Relaxed structures from a DFT study of K on Zr's site in HfZrO4 (P21)

They can include metastable forms and reference structures, such as a clean host or a free molecule. Learned potentials proposed many of the starting structures, and made any amorphous part.

A periodic cell (Hf16KO64Zr15, charge -3), relaxed in r2SCAN with forces of up to 0.20 eV/Å left:
96
Lattice="-0.0046 0 10.5321 10.0993 0 5.2652 -0.0023 10.1551 5.266" pbc="T T T"
O 2.147 0.268 1.9
K 1.232 2.518 2.521
O 3.156 3.354 3.422
O 5.243 1.291 3.899
O 0.201 6.388 3.85
O 0.044 1.166 4.045
O 0.016 3.933 4.212
O 7.858 0.734 4.54
O 2.84 0.758 4.563
O 2.864 5.817 4.574
Hf 3.908 2.579 5.084
Hf 1.133 0.045 5.431
Hf 6.212 0.017 5.448
Hf 1.167 5.087 5.43
O 2.177 3.263 5.934
O 2.118 8.184 5.873
O 7.214 3.224 5.965
O 9.774 1.153 6.398
O 4.837 1.265 6.493
O 4.854 6.348 6.464
O 4.868 3.825 6.654
O 2.132 0.693 7.191
O 7.175 0.677 7.204
O 2.141 5.748 7.209
O 7.212 5.777 7.209
Zr 6.227 2.535 7.732
Zr 1.192 2.563 7.749
Zr 1.197 7.637 7.717
Zr 6.233 7.622 7.732
Zr 3.846 0.031 8.075
Zr 8.934 0.029 8.069
Zr 3.862 5.094 8.066
Zr 8.959 5.057 8.056
Zr 3.849 10.144 8.092
O 2.963 3.212 8.529
O 7.923 3.225 8.597
O 2.938 8.251 8.591
O 7.933 8.332 8.595
O 0.179 1.291 9.147
O 5.21 1.275 9.137
O 0.172 6.355 9.117
O 5.239 6.354 9.117
O 0.26 3.817 9.291
O 5.261 3.83 9.33
O 0.22 8.856 9.313
O 5.246 8.89 9.341
O 2.815 0.77 9.844
O 7.791 0.754 9.82
O 2.847 5.855 9.802
O 7.882 5.858 9.826
Hf 8.92 2.534 10.38
Hf 3.88 2.571 10.366
Hf 3.862 7.611 10.364
Hf 8.92 7.614 10.354
Hf 6.177 0.013 10.709
Hf 1.166 5.089 10.719
Hf 6.237 5.092 10.702
O 2.333 3.481 11.084
O 2.188 8.377 11.208
O 7.235 8.355 11.219
O 7.263 3.302 11.253
O 9.887 6.331 11.723
O 4.889 6.37 11.702
O 4.811 1.287 11.763
O 9.867 1.306 11.813
O 4.931 3.835 11.937
O 9.878 8.832 11.93
O 4.849 8.896 11.944
O 9.937 3.814 11.981
O 2.173 5.859 12.449
O 7.173 0.701 12.453
O 7.22 5.799 12.467
Zr 6.239 2.566 13.03
Zr 6.228 7.639 12.995
Zr 1.164 7.67 12.978
Zr 3.861 5.079 13.333
Zr 8.937 5.079 13.326
Zr 8.896 0.051 13.352
O 7.992 3.226 13.871
O 2.888 8.346 13.866
O 7.935 8.324 13.874
O 5.235 6.372 14.395
O 5.423 3.836 14.6
O 0.162 8.907 14.575
O 5.231 8.903 14.593
O 7.913 5.82 15.111
Hf 3.863 7.604 15.615
Hf 8.928 7.63 15.619
Hf 8.963 2.564 15.657
Hf 6.248 5.082 15.984
Hf 1.13 10.133 15.987
O 7.227 8.345 16.485
O 9.74 3.949 17.021
O 9.915 6.433 17.017
O 4.836 8.873 17.196
O 9.888 8.94 17.175

A periodic cell (Hf16KO64Zr15, charge -1), relaxed in r2SCAN with forces of up to 0.50 eV/Å left:
96
Lattice="-0.0046 0 10.5321 10.0993 0 5.2652 -0.0023 10.1551 5.266" pbc="T T T"
O 2.228 0.373 1.853
K 1.45 2.614 2.755
O 5.229 1.291 3.942
O 0.189 6.408 3.868
O 0.075 1.188 4.049
O 0.02 3.97 4.225
O 2.812 0.833 4.497
O 7.867 0.779 4.514
O 2.84 5.775 4.504
Hf 3.895 2.42 5.341
Hf 1.127 0.041 5.425
Hf 1.159 5.135 5.446
O 2.168 3.289 5.822
O 7.143 3.184 5.935
O 2.132 8.184 5.893
O 4.883 1.19 6.546
O 9.832 1.222 6.463
O 4.821 6.29 6.467
O 4.901 3.751 6.833
O 2.2 0.767 7.12
O 7.219 0.689 7.19
O 2.156 5.746 7.227
O 7.171 5.747 7.187
Zr 1.204 7.638 7.725
Zr 6.239 7.582 7.745
Zr 6.29 2.486 7.816
Zr 1.144 2.564 7.752
Zr 8.974 0.063 8.083
Zr 3.853 5.07 8.128
Zr 8.941 5.083 8.078
Zr 3.883 10.129 8.071
O 2.914 3.189 8.527
O 7.926 3.277 8.613
O 2.93 8.277 8.608
O 7.939 8.325 8.6
O 5.173 1.215 9.115
O 5.225 6.322 9.146
O 0.148 6.367 9.141
O 0.18 1.309 9.165
O 0.245 3.819 9.333
O 0.223 8.862 9.316
O 5.26 8.879 9.339
O 5.197 3.765 9.517
O 2.786 0.672 9.773
O 7.777 0.814 9.791
O 7.875 5.872 9.834
O 2.807 5.827 9.854
Hf 3.825 2.385 10.26
Hf 8.954 2.552 10.385
Hf 3.868 7.609 10.357
Hf 8.925 7.612 10.367
Hf 1.048 5.181 10.705
Hf 6.264 10.146 10.709
Hf 6.28 5.043 10.77
O 2.074 3.316 11.032
O 2.214 8.398 11.232
O 7.266 8.393 11.229
O 7.334 3.283 11.271
O 4.887 1.31 11.735
O 4.851 6.367 11.732
O 9.907 6.364 11.748
O 9.882 1.307 11.823
O 3.302 3.526 11.905
O 4.878 8.862 11.929
O 9.904 8.867 11.942
O 9.946 3.834 12.013
O 7.218 0.668 12.439
O 5.379 4.054 12.386
O 2.097 5.795 12.448
O 7.301 5.93 12.437
Zr 1.152 7.653 12.993
Zr 6.269 7.66 13.013
Zr 6.328 2.461 13.104
Zr 8.909 5.111 13.342
Zr 3.915 5.215 13.266
Zr 3.834 10.081 13.312
Zr 8.93 0.023 13.36
O 2.915 8.25 13.841
O 7.933 8.389 13.901
O 7.915 3.337 13.964
O 5.286 6.35 14.401
O 0.179 8.918 14.585
O 5.22 8.873 14.61
O 4.801 3.819 14.766
O 7.869 5.829 15.13
Hf 3.865 7.569 15.637
Hf 8.888 7.65 15.621
Hf 8.971 2.58 15.717
Hf 6.185 5.011 15.994
Hf 1.109 10.15 16.03
Hf 6.208 10.144 15.969
O 7.226 8.352 16.507
O 9.87 6.463 17.029
O 9.727 3.961 17.067
O 4.844 8.848 17.202
O 9.908 8.948 17.177

A periodic cell (Hf16KO64Zr15, charge +1), relaxed in r2SCAN with forces of up to 0.63 eV/Å left:
96
Lattice="-0.0046 0 10.5321 10.0993 0 5.2652 -0.0023 10.1551 5.266" pbc="T T T"
O 2.205 0.366 1.878
K 1.357 2.573 2.774
O 5.23 1.277 3.915
O 0.194 6.4 3.884
O 0.014 1.219 4.096
O 7.884 0.776 4.531
O 2.796 0.859 4.493
O 2.841 5.784 4.577
Hf 3.914 2.447 5.262
Hf 1.116 0.069 5.433
Hf 1.11 5.124 5.482
O 2.171 3.285 5.835
O 7.176 3.23 5.916
O 2.123 8.2 5.903
O 4.863 1.194 6.483
O 9.847 1.236 6.466
O 4.823 6.293 6.5
O 4.857 3.759 6.707
O 2.172 0.76 7.148
O 7.222 0.691 7.174
O 2.115 5.737 7.243
O 7.185 5.738 7.19
Zr 6.291 2.517 7.727
Zr 1.146 2.572 7.745
Zr 1.187 7.656 7.735
Zr 6.26 7.586 7.773
Zr 8.967 0.081 8.079
Zr 3.839 5.077 8.101
Zr 8.97 5.055 8.066
Zr 3.863 10.108 8.078
O 2.897 3.205 8.616
O 7.928 3.258 8.609
O 2.921 8.266 8.623
O 7.948 8.36 8.618
O 5.212 1.197 9.026
O 0.202 1.323 9.175
O 5.216 6.331 9.157
O 0.16 6.379 9.164
O 5.278 3.784 9.334
O 0.23 8.889 9.31
O 0.269 3.827 9.354
O 5.252 8.87 9.353
O 10.072 3.959 9.527
O 2.837 0.667 9.775
O 7.757 0.816 9.816
O 7.864 5.902 9.805
O 2.824 5.832 9.856
Hf 4.005 2.338 10.156
Hf 8.868 2.551 10.41
Hf 3.853 7.611 10.368
Hf 8.96 7.653 10.361
Hf 1.069 5.201 10.71
Hf 6.276 5.154 10.654
Hf 6.272 10.126 10.703
Hf 1.141 0.008 10.766
O 2.501 3.429 11.221
O 7.266 8.341 11.24
O 7.109 3.328 11.29
O 2.224 8.427 11.261
O 4.865 1.208 11.706
O 9.859 1.325 11.843
O 4.844 6.327 11.764
O 9.849 6.367 11.772
O 4.801 3.671 11.898
O 4.902 8.844 11.939
O 9.894 8.884 11.925
O 9.892 3.829 12.021
O 3.366 3.466 12.395
O 7.212 0.702 12.464
O 2.101 5.796 12.471
O 7.185 5.801 12.461
Zr 1.142 7.674 12.999
Zr 6.293 7.662 13.02
Zr 6.31 2.425 13.084
Zr 3.818 10.048 13.273
Zr 8.949 0.047 13.374
Zr 8.895 5.116 13.365
Zr 3.859 5.398 13.416
O 2.963 8.159 13.835
O 7.904 3.299 13.927
O 7.942 8.385 13.908
O 4.865 3.816 14.527
O 5.311 6.393 14.48
O 0.214 8.931 14.566
O 5.214 8.883 14.62
O 7.889 5.831 15.129
Hf 8.921 7.669 15.627
Hf 8.991 2.569 15.708
Hf 3.88 7.622 15.711
Hf 6.215 5.055 16.009
Hf 6.224 10.086 15.972
O 7.237 8.337 16.526
O 9.889 6.462 17.034
O 9.827 3.943 17.074
O 4.857 8.817 17.233
O 9.898 8.957 17.169

A periodic cell (Hf16KO64Zr15, charge +3), relaxed in r2SCAN with forces of up to 0.29 eV/Å left:
96
Lattice="-0.0046 0 10.5321 10.0993 0 5.2652 -0.0023 10.1551 5.266" pbc="T T T"
K 1.606 2.262 2.203
O 2.704 3.62 3.795
O 0.121 6.237 3.861
O 0.068 1.265 3.989
O 5.243 1.286 4
O 1.247 3.847 3.968
O 2.775 0.846 4.418
O 7.882 0.712 4.546
Hf 3.869 2.534 5.266
Hf 1.122 0.051 5.428
Hf 6.26 0.015 5.504
Hf 1.258 5.193 5.524
O 7.241 3.243 5.978
O 2.278 8.613 6.071
O 9.848 1.184 6.35
O 2.374 3.506 6.375
O 4.891 6.304 6.45
O 4.872 1.285 6.564
O 4.924 3.795 6.752
O 2.194 9.815 6.959
O 2.197 0.867 7.097
O 7.225 0.726 7.218
O 7.241 5.749 7.159
O 2.243 6.024 7.155
Zr 0.997 2.572 7.629
Zr 6.308 2.546 7.758
Zr 6.256 7.551 7.76
Zr 1.144 7.718 7.808
Zr 8.951 5.061 7.922
Zr 8.982 0.056 8.027
Zr 3.813 0.018 8.084
Zr 3.855 5.15 8.052
Zr 4.004 10.03 8.246
O 8.15 3.248 8.63
O 7.929 8.278 8.603
O 2.936 8.279 8.712
O 2.655 3.326 8.953
O 0.123 1.272 9.063
O 0.131 3.858 9.141
O 5.212 6.327 9.128
O 0.153 6.398 9.123
O 5.239 1.254 9.18
O 5.232 3.795 9.314
O 0.211 8.913 9.322
O 5.281 8.87 9.377
O 7.804 0.681 9.838
O 7.84 5.781 9.806
O 2.818 5.861 9.782
O 2.802 0.794 9.864
Hf 4.094 2.431 10.401
Hf 8.768 2.378 10.395
O 2.269 3.387 10.405
Hf 8.876 7.539 10.361
Hf 3.838 7.585 10.428
Hf 0.984 0.025 10.496
Hf 1.058 5.192 10.598
Hf 6.203 5.074 10.691
O 7.045 3.173 11.207
O 7.232 8.337 11.229
O 2.204 8.415 11.294
O 9.839 3.816 11.676
O 9.832 1.265 11.798
O 4.846 6.329 11.755
O 9.916 6.366 11.777
O 4.74 1.191 11.87
O 9.894 8.857 11.876
O 4.662 3.743 12.017
O 4.857 8.896 11.976
O 2.153 5.776 12.364
O 7.163 5.76 12.426
O 7.136 0.723 12.477
Zr 1.175 7.603 12.993
Zr 6.263 7.653 12.987
Zr 6.163 2.553 13.081
Zr 8.865 5.126 13.297
Zr 3.839 5.205 13.363
O 7.861 3.294 13.871
O 7.969 8.33 13.85
O 2.833 8.425 13.956
O 5.248 6.377 14.416
O 5.094 3.809 14.637
O 0.148 8.809 14.558
O 5.264 8.899 14.594
O 7.891 5.834 15.075
O 2.784 6.101 15.065
Hf 8.943 2.567 15.623
Hf 4.006 7.639 15.619
Hf 8.895 7.674 15.613
Hf 6.24 5.034 15.955
Hf 6.193 10.102 16.026
O 7.238 8.36 16.524
O 9.888 3.901 16.966
O 9.887 6.435 16.989
O 4.875 8.817 17.243
O 9.916 8.921 17.186
Zr 8.812 10.118 18.586

A periodic cell (Hf16KO64Zr15, charge -2, atomic moments summing to 0.9 μB), relaxed in r2SCAN with forces of up to 0.23 eV/Å left:
96
Lattice="-0.0046 0 10.5321 10.0993 0 5.2652 -0.0023 10.1551 5.266" pbc="T T T"
O 2.157 0.296 1.901
K 1.304 2.559 2.574
O 5.259 1.263 3.916
O 0.206 6.395 3.855
O 0.059 1.183 4.045
O 0.022 3.943 4.206
O 7.883 0.728 4.55
O 2.869 5.768 4.537
O 2.837 0.758 4.564
Hf 3.902 2.497 5.199
Hf 1.119 0.046 5.43
Hf 6.232 0.005 5.443
Hf 1.152 5.11 5.436
O 7.184 3.237 5.942
O 2.166 3.256 5.877
O 2.115 8.175 5.873
O 9.809 1.193 6.425
O 4.852 1.241 6.513
O 4.848 6.337 6.461
O 4.859 3.806 6.681
O 2.141 0.709 7.181
O 7.19 0.689 7.197
O 2.139 5.746 7.202
O 7.202 5.773 7.196
Zr 1.19 7.64 7.72
Zr 6.232 7.624 7.737
Zr 6.24 2.529 7.756
Zr 1.173 2.563 7.752
Zr 3.839 0.006 8.083
Zr 8.95 0.054 8.069
Zr 3.856 5.093 8.077
Zr 8.962 5.059 8.056
Zr 3.854 10.143 8.083
O 2.943 3.215 8.52
O 7.929 3.236 8.588
O 2.932 8.259 8.589
O 7.934 8.336 8.593
O 0.175 1.304 9.149
O 5.205 1.26 9.131
O 5.236 6.347 9.121
O 0.159 6.351 9.117
O 0.232 3.815 9.294
O 5.253 3.819 9.337
O 0.218 8.86 9.312
O 5.246 8.881 9.337
O 2.813 0.76 9.836
O 7.795 0.764 9.82
O 2.834 5.863 9.807
O 7.886 5.862 9.815
Hf 8.926 7.623 10.349
Hf 8.925 2.541 10.375
Hf 3.868 2.563 10.355
Hf 3.853 7.621 10.35
Hf 6.184 0.003 10.704
Hf 1.15 5.078 10.705
Hf 6.242 5.089 10.694
O 2.334 3.48 11.096
O 7.263 3.301 11.249
O 7.24 8.349 11.22
O 2.187 8.38 11.219
O 9.875 6.344 11.73
O 4.871 6.379 11.704
O 4.816 1.293 11.754
O 9.862 1.311 11.815
O 4.942 3.864 11.939
O 4.86 8.893 11.945
O 9.882 8.85 11.927
O 9.937 3.819 11.983
O 7.168 0.701 12.454
O 2.152 5.841 12.454
O 7.208 5.81 12.459
Zr 6.222 2.543 13.012
Zr 1.145 7.683 12.98
Zr 6.249 7.655 12.996
Zr 8.917 5.08 13.323
Zr 3.879 5.193 13.251
Zr 8.896 0.054 13.353
O 3.375 3.264 13.887
O 7.936 3.251 13.887
O 2.892 8.314 13.858
O 7.938 8.347 13.876
O 5.237 6.355 14.382
O 5.307 3.78 14.618
O 0.171 8.92 14.571
O 5.223 8.885 14.602
O 7.891 5.831 15.106
Hf 3.852 7.588 15.62
Hf 8.922 7.634 15.615
Hf 8.959 2.566 15.671
Hf 6.249 5.08 16.005
Hf 1.131 10.15 16.003
O 7.225 8.344 16.488
O 9.746 3.939 17.032
O 9.914 6.433 17.013
O 4.835 8.867 17.197
O 9.882 8.944 17.171

A periodic cell (Hf16KO64Zr15, atomic moments summing to 0.9 μB), relaxed in r2SCAN with forces of up to 0.85 eV/Å left:
96
Lattice="-0.0046 0 10.5321 10.0993 0 5.2652 -0.0023 10.1551 5.266" pbc="T T T"
O 2.236 0.39 1.847
K 1.39 2.591 2.789
O 5.237 1.285 3.927
O 0.198 6.408 3.874
O 0.052 1.185 4.069
O 0.004 3.972 4.242
O 2.809 0.841 4.494
O 7.883 0.774 4.527
O 2.845 5.769 4.523
Hf 3.908 2.426 5.319
Hf 1.126 0.044 5.431
Hf 1.15 5.134 5.458
O 2.178 3.29 5.824
O 7.165 3.201 5.94
O 2.129 8.19 5.895
O 4.885 1.192 6.525
O 9.842 1.23 6.47
O 4.825 6.289 6.471
O 4.894 3.75 6.805
O 2.197 0.763 7.127
O 7.219 0.685 7.187
O 2.145 5.75 7.234
O 7.176 5.746 7.189
Zr 1.196 7.646 7.726
Zr 6.295 2.489 7.798
Zr 1.15 2.564 7.75
Zr 6.246 7.581 7.752
Zr 8.97 0.064 8.081
Zr 3.847 5.066 8.116
Zr 8.946 5.08 8.082
Zr 3.88 10.123 8.076
O 2.914 3.192 8.548
O 7.926 3.279 8.617
O 2.925 8.277 8.612
O 7.941 8.339 8.604
O 5.18 1.206 9.093
O 5.221 6.316 9.147
O 0.143 6.38 9.146
O 0.191 1.317 9.173
O 0.254 3.83 9.343
O 0.224 8.869 9.312
O 5.259 8.871 9.341
O 5.211 3.758 9.486
O 2.8 0.677 9.774
O 7.766 0.823 9.794
O 7.88 5.888 9.822
O 2.809 5.821 9.859
Hf 3.882 2.345 10.236
Hf 8.937 2.555 10.4
Hf 3.861 7.611 10.358
Hf 8.935 7.626 10.36
Hf 6.274 5.082 10.721
Hf 1.026 5.221 10.702
Hf 6.271 10.138 10.702
O 2.168 3.381 11.033
O 2.214 8.399 11.241
O 7.265 8.37 11.236
O 7.309 3.309 11.286
O 4.9 1.294 11.726
O 4.846 6.373 11.741
O 9.881 1.312 11.832
O 9.881 6.365 11.759
O 4.883 8.864 11.927
O 9.902 8.876 11.934
O 3.227 3.393 12.013
O 9.943 3.834 12.022
O 5.24 4.001 12.245
O 7.221 0.685 12.446
O 2.107 5.778 12.449
O 7.245 5.868 12.45
Zr 1.151 7.664 12.999
Zr 6.268 7.667 13.012
Zr 6.33 2.458 13.091
Zr 8.908 5.11 13.347
Zr 3.908 5.264 13.301
Zr 3.832 10.073 13.294
Zr 8.938 0.033 13.364
O 2.927 8.232 13.842
O 7.933 8.385 13.902
O 7.911 3.327 13.959
O 5.288 6.356 14.412
O 0.194 8.923 14.575
O 5.222 8.872 14.608
O 4.841 3.812 14.701
O 7.876 5.829 15.131
Hf 8.893 7.662 15.62
Hf 8.978 2.576 15.716
Hf 3.868 7.581 15.655
Hf 6.197 5.02 15.998
Hf 6.221 10.124 15.967
Hf 1.114 10.152 16.031
O 7.229 8.353 16.515
O 9.865 6.472 17.039
O 9.776 3.956 17.071
O 4.845 8.843 17.207
O 9.906 8.953 17.174

A periodic cell (Hf16KO64Zr15, charge +2, atomic moments summing to 0.9 μB), relaxed in r2SCAN with forces of up to 0.29 eV/Å left:
96
Lattice="-0.0046 0 10.5321 10.0993 0 5.2652 -0.0023 10.1551 5.266" pbc="T T T"
K 1.54 2.355 2.18
O 2.725 3.596 3.781
O 0.131 6.244 3.853
O 0.07 1.289 4.008
O 5.212 1.289 3.974
O 1.28 3.854 3.99
O 7.859 0.74 4.537
O 2.788 0.839 4.498
Hf 3.886 2.542 5.257
Hf 1.117 0.054 5.428
Hf 6.239 0.009 5.479
Hf 1.267 5.192 5.543
O 2.165 8.33 5.894
O 7.249 3.257 5.975
O 9.825 1.18 6.357
O 2.375 3.458 6.369
O 4.878 6.32 6.461
O 4.872 1.286 6.56
O 4.932 3.803 6.75
O 2.171 0.821 7.147
O 7.218 0.72 7.207
O 7.235 5.772 7.162
O 2.211 5.946 7.21
O 2.021 10.042 7.209
Zr 1.002 2.56 7.647
Zr 6.321 2.544 7.748
Zr 1.184 7.766 7.747
Zr 6.234 7.591 7.757
Zr 8.942 5.08 7.918
Zr 8.992 0.074 8.026
Zr 3.821 0.012 8.085
Zr 3.873 5.152 8.064
Zr 3.91 10.054 8.198
O 8.159 3.252 8.629
O 7.927 8.291 8.604
O 2.963 8.233 8.671
O 2.67 3.3 8.954
O 0.155 1.268 9.105
O 0.146 3.869 9.141
O 5.236 6.337 9.134
O 0.17 6.421 9.117
O 5.249 1.264 9.172
O 5.242 3.8 9.317
O 0.205 8.929 9.309
O 5.254 8.886 9.358
O 7.805 0.691 9.831
O 2.854 5.841 9.806
O 7.856 5.771 9.808
O 2.845 0.74 9.904
Hf 4.107 2.43 10.405
Hf 8.77 2.383 10.405
O 2.273 3.373 10.407
Hf 3.85 7.594 10.42
Hf 8.882 7.551 10.357
Hf 1.069 5.209 10.585
Hf 6.213 5.082 10.696
O 7.049 3.179 11.206
O 7.21 8.327 11.209
O 2.185 8.397 11.248
O 9.848 3.818 11.678
O 9.829 1.27 11.816
O 4.851 6.334 11.753
O 9.912 6.368 11.768
O 4.765 1.192 11.858
O 9.832 8.853 11.869
O 4.673 3.741 12.019
O 4.852 8.903 11.961
O 2.15 5.768 12.368
O 7.174 5.764 12.429
O 7.16 0.714 12.469
Zr 1.168 7.609 12.984
Zr 6.255 7.659 12.99
Zr 6.179 2.537 13.087
Zr 8.887 5.139 13.296
Zr 3.848 5.207 13.363
O 7.956 8.34 13.85
O 7.887 3.286 13.856
O 2.874 8.37 13.874
O 5.262 6.374 14.411
O 5.127 3.813 14.636
O 0.159 8.822 14.56
O 5.255 8.905 14.59
O 7.902 5.835 15.073
O 2.824 6.027 15.078
Hf 8.958 2.564 15.619
Hf 3.956 7.645 15.62
Hf 8.903 7.683 15.597
Hf 1.051 10.118 15.864
Hf 6.238 5.058 15.955
Hf 6.195 10.098 16.022
O 7.225 8.35 16.513
O 9.878 3.922 16.953
O 9.888 6.443 16.98
O 4.845 8.835 17.225
O 9.905 8.926 17.181
Zr 8.847 10.132 18.617

A periodic cell (Hf16KO64Zr15, charge +3), relaxed in r2SCAN with forces of up to 0.28 eV/Å left:
96
Lattice="-0.0046 0 10.5321 10.0993 0 5.2652 -0.0023 10.1551 5.266" pbc="T T T"
K 1.76 2.447 2.187
O 0.149 6.068 3.824
O 0.17 2.001 3.943
O 5.22 1.282 3.974
O 2.722 3.813 3.979
O 0.119 3.506 4.072
O 2.745 0.832 4.384
O 7.876 0.714 4.544
Hf 3.865 2.587 5.17
Hf 1.364 4.973 5.359
Hf 6.239 0.011 5.484
O 7.247 3.268 5.988
O 2.308 8.604 6.058
O 2.284 3.337 6.34
O 9.901 1.179 6.39
O 4.891 6.335 6.438
O 4.824 1.275 6.529
O 4.839 3.824 6.692
O 2.201 9.796 6.961
O 2.21 5.9 7.081
O 7.187 0.724 7.2
O 2.199 0.791 7.205
O 7.229 5.74 7.175
Zr 0.969 2.548 7.68
Zr 6.199 2.575 7.72
Zr 6.291 7.538 7.747
Zr 1.173 7.683 7.747
Zr 8.911 0.029 7.937
Zr 8.925 4.906 7.953
Zr 3.873 0.022 8.096
Zr 3.845 5.175 8.055
Zr 4.012 10.017 8.211
O 7.946 8.278 8.612
O 7.85 3.231 8.672
O 2.962 8.23 8.674
O 2.647 3.319 8.928
O 0.108 1.231 9.076
O 5.219 6.345 9.123
O 0.189 6.484 9.129
O 5.296 1.267 9.201
O 0.126 3.879 9.202
O 5.157 3.824 9.307
O 0.23 9.164 9.294
O 5.287 8.871 9.361
O 7.981 0.658 9.817
O 7.835 5.771 9.815
O 2.81 5.871 9.771
O 2.829 0.797 9.9
Hf 4.099 2.427 10.418
O 2.289 3.401 10.38
Hf 8.898 7.479 10.374
Hf 3.879 7.564 10.414
Hf 1.007 0.005 10.5
Hf 8.706 2.496 10.494
Hf 1.057 5.2 10.61
Hf 6.186 5.09 10.675
Hf 1.271 10.112 10.842
O 6.952 3.219 11.231
O 7.269 8.346 11.23
O 2.233 8.361 11.305
O 9.885 1.227 11.728
O 4.866 6.321 11.744
O 9.963 6.319 11.731
O 4.804 1.179 11.863
O 9.782 3.792 11.857
O 9.902 8.832 11.87
O 4.884 8.884 11.963
O 4.576 3.707 12.062
O 7.232 0.791 12.427
O 2.163 5.709 12.364
O 7.186 5.764 12.422
Zr 6.279 7.629 12.976
Zr 6.17 2.574 13.104
Zr 1.219 7.49 13.08
Zr 8.906 5.151 13.295
Zr 3.826 5.145 13.435
O 8.012 8.332 13.824
O 7.891 3.293 13.879
O 2.885 8.461 13.924
O 5.229 6.381 14.422
O 5.24 3.816 14.622
O 0.191 8.727 14.593
O 5.335 8.912 14.585
O 2.68 6.258 15.034
O 7.911 5.897 15.081
Hf 8.928 2.562 15.628
Hf 4.04 7.679 15.602
Hf 8.964 7.728 15.626
Hf 6.283 5.074 15.951
Hf 6.287 10.132 16.004
O 7.313 8.399 16.537
O 9.895 3.866 16.986
O 9.894 6.424 16.987
O 4.939 8.84 17.218
O 9.988 8.877 17.237
Zr 8.832 10.082 18.57

A periodic cell (Hf16KO64Zr15, charge +1), relaxed in r2SCAN with forces of up to 0.39 eV/Å left:
96
Lattice="-0.0046 0 10.5321 10.0993 0 5.2652 -0.0023 10.1551 5.266" pbc="T T T"
O 2.153 0.358 1.843
K 1.665 2.64 2.844
O 3.857 3.443 3.828
O 0.165 6.392 3.855
O 5.226 1.258 3.976
O 0.091 1.211 4.071
O 0.021 3.952 4.225
O 2.762 0.69 4.462
O 7.943 0.723 4.557
Hf 1.136 5.179 5.438
Hf 3.649 2.188 5.502
O 2.101 8.212 5.84
O 2.062 3.33 5.885
O 7.167 3.262 5.934
O 4.823 6.314 6.448
O 4.957 1.171 6.596
O 4.819 3.749 6.633
O 9.794 1.996 6.68
O 2.369 0.949 6.974
O 7.275 0.705 7.172
O 7.168 5.73 7.198
O 2.119 5.809 7.186
Zr 6.225 7.604 7.729
Zr 1.159 7.712 7.718
Zr 6.258 2.538 7.755
Zr 1.122 2.607 7.759
Zr 3.843 5.098 8.022
Zr 8.91 5.031 8.148
Zr 3.868 10.12 8.051
Zr 8.91 0.065 8.197
O 2.881 3.264 8.523
O 7.918 3.231 8.645
O 2.917 8.252 8.568
O 7.926 8.332 8.588
O 5.26 1.252 9.145
O 5.216 6.337 9.107
O 0.17 6.375 9.097
O 0.194 1.283 9.189
O 0.132 3.838 9.309
O 5.233 3.817 9.29
O 0.2 8.861 9.319
O 5.253 8.874 9.308
O 2.862 0.754 9.739
O 2.845 5.844 9.8
O 7.873 5.863 9.802
O 7.827 0.735 9.882
Hf 3.877 2.565 10.317
Hf 3.865 7.63 10.325
Hf 8.924 7.672 10.322
Hf 8.94 2.548 10.403
Hf 1.255 5.014 10.649
Hf 6.218 5.066 10.668
Hf 1.086 10.149 10.697
Hf 6.255 10.137 10.689
O 2.283 3.377 11.093
O 7.202 3.258 11.218
O 7.252 8.349 11.214
O 2.198 8.382 11.229
O 4.793 1.257 11.734
O 4.866 6.375 11.691
O 9.857 6.463 11.74
O 9.897 1.259 11.86
O 4.836 3.828 11.901
O 4.878 8.867 11.91
O 9.868 9.143 11.867
O 9.859 3.846 11.994
O 2.162 5.787 12.421
O 7.179 5.809 12.426
O 7.155 0.648 12.48
Zr 6.18 2.477 12.926
Zr 1.176 7.589 12.975
Zr 6.279 7.649 12.971
Zr 3.919 5.262 13.225
Zr 8.891 5.149 13.308
Zr 3.918 10.127 13.353
O 7.817 3.31 13.83
O 2.873 8.34 13.84
O 7.962 8.332 13.893
O 5.292 3.814 14.424
O 5.232 6.376 14.383
O 0.198 8.899 14.524
O 5.23 8.876 14.578
O 2.808 5.836 15.005
O 7.866 5.793 15.095
Hf 8.8 2.578 15.477
Hf 8.922 7.549 15.633
Hf 3.86 7.579 15.606
Hf 1.28 10.092 15.915
Hf 6.223 5.07 16.035
Hf 6.185 10.117 15.973
O 7.224 8.294 16.482
O 9.874 6.164 16.998
O 9.776 3.525 17.169
O 4.825 8.84 17.173
O 9.893 8.828 17.169
Zr 8.916 10.145 18.599
